Crystal & Symmetry & System & Method & Remark & Result \\
\hline
NaSr$_7$Ir$_4$Nb$_4$O$_{24}$(01-12) surface & No. 146 & - & r2SCAN meta-GGA & - & surface energy σ 1.50 J/m² \\
TlAgSe$_2$ & No. 33 & - & r2SCAN+rVV10 & - & density 6.79 g/cm^3; ΔE vs. competing phases 32 meV per atom; E$_{coh}$ 2.94 eV atom⁻¹ \\
Zr3W2Si3C & P63/mcm & (11-22) surface & r2SCAN meta-GGA & - & work function Φ 3.87 eV \\
Ba$_2$BiAlS$_5$ & No. 62 & - & r2SCAN+rVV10 & - & V/N 26.8 Å^3/atom \\
Ta$_3$Si$_4$N$_9$ & No. 187 & - & r2SCAN meta-GGA & - & total magnetic moment per atom 0.04 μB per atom \\
NbSe$_3$Br & No. 12 & - & r2SCAN+rVV10 & - & ΔH$_f$ -0.73 eV atom⁻¹ \\
NiPd$_4$(312) surface & No. 87 & - & r2SCAN meta-GGA & - & work function Φ 4.61 eV \\
TlInO$_2$(10-17) surface & No. 166 & - & r2SCAN meta-GGA & may be polar & surface energy σ 0.63 J/m² \\